First-principles data

Calculations on Sc2CoPt9 (space group P4/mmm, No. 123) with r2SCAN yield a 11 component of the elastic stiffness tensor in Voigt notation of 318 GPa, a 12 component of the elastic stiffness tensor in Voigt notation of 181 GPa, a 13 component of the elastic stiffness tensor in Voigt notation of 180 GPa, a 33 component of the elastic stiffness tensor in Voigt notation of 320 GPa, a 44 component of the elastic stiffness tensor in Voigt notation of 114 GPa and a 66 component of the elastic stiffness tensor in Voigt notation of 112 GPa.
With r2SCAN, we obtain for Ca2MgNi2 (space group Immm) a 11 component of the elastic stiffness tensor in Voigt notation of 87.4 GPa, a 12 component of the elastic stiffness tensor in Voigt notation of 42.2 GPa, a 13 component of the elastic stiffness tensor in Voigt notation of 42.4 GPa, a 22 component of the elastic stiffness tensor in Voigt notation of 87.0 GPa, a 23 component of the elastic stiffness tensor in Voigt notation of 22.3 GPa and a 33 component of the elastic stiffness tensor in Voigt notation of 75.6 GPa.
Calculations on YScPd14 (space group P4/mmm, No. 123) with r2SCAN yield an average partial charge on yttrium by Bader partitioning of 1.72 e, an average partial charge on scandium by Bader partitioning of 1.68 e and an average partial charge on palladium by Bader partitioning of -0.24 e.
Calculations on Sc2NiIrGa4 (space group Amm2, No. 38) with r2SCAN yield an imaginary dielectric function ε2 (interband only) at 0.5 eV of 64, an imaginary dielectric function ε2 (interband only) at 0.75 eV of 29, an imaginary dielectric function ε2 (interband only) at 1 eV of 23, an imaginary dielectric function ε2 (interband only) at 1.25 eV of 26, an imaginary dielectric function ε2 (interband only) at 1.5 eV of 22 and an imaginary dielectric function ε2 (interband only) at 2 eV of 19.
With HSE06, we obtain for Rb3Eu(PO4)2 (space group P-3m1, No. 164) a computed electronic band gap of 2.9 eV.
With r2SCAN, we obtain for Ca2BiPdO6 (space group P21/c, No. 14) an O 2p orbital occupancy per atom of 5.1 and a DOS-weighted average of E − EF over occupied O 2p states of -3.38 eV.
With r2SCAN, we obtain for Y3Pt2 (space group R-3) a shortest Y–Pt distance of 2.87 Å.
Calculations on NaIn2PuBr6 (space group R3, No. 146) with r2SCAN+U yield an In 5s orbital occupancy per atom of 1.9, a band center ε_5s − E_VBM of occupied In states of -2.10 eV, an In 5p orbital occupancy per atom of 0.7, a Pu 6d orbital occupancy per atom of 1.9, a Pu 5f orbital occupancy per atom of 5.3 and a band center ε_5f − E_VBM of occupied Pu states of -0.65 eV.